* FrCuCoS2 in I-4m2: r2SCAN electron effective mass 1.10 electron masses